crystal  space group  case  functional  remark  result
cadmium tin selenide (CdSn3Se4)  No. 123  -  DFT (PBEsol)  -  ΔH_f -0.44 eV per atom
CdZn2SeTe2  P2  +1.2% uniaxial strain along [010]  Stillinger-Weber (force field)  doubtful: it relaxed to a cell whose proportions differ from the given one's by over 8%; without LO-TO splitting  highest phonon wavenumber at q = 0 (without LO–TO splitting) 267 1/cm
MgHfRuAu  F-43m  -  DFT (r2SCAN)  -  N(E) within ~0.2 eV of E_F 0.521 states/eV per atom; mean Fermi speed 5.761 10⁵ m/s; free-carrier plasma energy averaged over all directions 5.460 eV; ρ_0λ averaged over transport directions 10.70 10⁻¹⁶ Ω m²
Mg2Sc6O  Fm-3m  -  DFT (PBEsol)  -  Poisson's ratio (Hill) 0.232; longitudinal wave velocity of the polycrystalline aggregate 6.375 km/s; transverse sound velocity v_t of the polycrystalline aggregate 3.764 km/s; elastic Debye temperature θ_D 455.2 K
intermetallic CoNi5  No. 10  -  AM05  -  net magnetization 0.83 μB per atom
CsF6RbTe  No. 143  -  HSE06+BSE  -  ground-state direct-exciton binding energy 2.147 eV; first bright exciton energy E_X 4.084 eV; n at 589 nm including e–h interaction 1.688
Al2GaNP2  No. 156  -0.5% biaxial strain parallel to (0001)  DFT (r2SCAN)  -  minimum optical phonon frequency ω_min at the Γ point (imaginary modes negative) 84.63 1/cm
BiIO2Zn  No. 107  -  r²SCAN+D4  -  minimum optical phonon frequency ω_min at the Γ point (imaginary modes negative) 45.27 1/cm; mean electronic dielectric constant ε_∞ 6.092; n_avg (long-wavelength limit, mean over directions) 2.468; birefringence n_∥ − n_⊥ relative to the optic axis -0.260
tantalum tungsten nitride (Ta2WN3)  No. 190  -  DFT (r2SCAN)  -  N(E) within ~0.4 eV of E_F 0.353 states/eV per atom
intermetallic Sr2CdAgIn2  No. 8  -  rev-vdW-DF2  doubtful: it includes the strain energy of another functional's geometry  ΔH_mix relative to SrAgIn (Imm2) and SrCdIn (Imm2) -4.098 meV/atom
intermetallic Nb2MoZn  No. 123  -1.5% strain applied along the [110] axis  hybrid DFT (HSE06)  doubtful  mean Fermi speed 5.186 10⁵ m/s
Ga7P2Bi2Sb3  R3m  -  SevenNet-l3i5 (machine-learned potential)  -  ΔH_f -0.11 eV per atom
GeLiP  No. 156  -  DFT (PBEsol)  doubtful: two programs disagree under PBEsol  static k value 24.6
lead mercury telluride (Pb3HgTe4)  No. 65  -  GFN1-xTB (tight binding)  -  bulk modulus B_0 87 GPa
Al3P2N  P-4m2  -  r²SCAN0  -  theoretical lowest direct band-gap energy E_dir 3.569 eV
GeHf2N4  No. 122  +2.4% strain applied along the [001] axis  DFT (r2SCAN)  -  elastic strain energy 5.329 meV/atom; uniaxial stress σ (positive in tension) 5.365 GPa
intermetallic MgZrIrAl  No. 216  in the unit cell of MgZrIrIn  DFT (r2SCAN)  -  minimum optical phonon frequency ω_min at the Γ point (imaginary modes negative) 115.4 1/cm
4H-carborundum  No. 186  -3.6% biaxial strain parallel to (0001)  PBEsol+D3(BJ)  -  elastic strain energy 56.72 meV/atom; direction-averaged in-plane stress σ_ip (positive for tension) -25.50 GPa
AgBrI3Na3  No. 221  -  DFT (r2SCAN)  -  CBM effective mass 0.25 m₀
ordered W0.5Mo0.5Al  No. 6  -  DFT (r2SCAN)  -  ΔH_f -0.11 eV per atom
intermetallic CaYPd6Au4  No. 71  -  DFT (PBEsol)  -  N(E) within ~0.4 eV of E_F 0.524 states/eV per atom; Voigt–Reuss–Hill shear modulus 54.41 GPa; Young's modulus (Voigt–Reuss–Hill average) 144.6 GPa; maximum zone-centre vibrational frequency of the computational cell 268.6 1/cm; Poisson's ratio (Hill) 0.329; longitudinal wave velocity of the polycrystalline aggregate 4.266 km/s
WC-type ruthenium monoboride  -  -  DFT (PBEsol)  -  N(E) within ~0.2 eV of E_F 0.269 states/eV per atom; mean Fermi speed 6.718 10⁵ m/s; Voigt–Reuss–Hill shear modulus 195.3 GPa; Young's modulus (Voigt–Reuss–Hill average) 490.3 GPa; stiffness matrix element C11 571.3 GPa; stiffness matrix element C12 203.1 GPa
BaNiSn2  R-3m  -  MACE-MPA-0 (machine-learned potential)  -  ΔH_f -0.45 eV per atom
CdCu2O4Si  No. 12  -  hybrid DFT (HSE06)  -  minimum optical phonon frequency ω_min at the Γ point (imaginary modes negative) 95.54 1/cm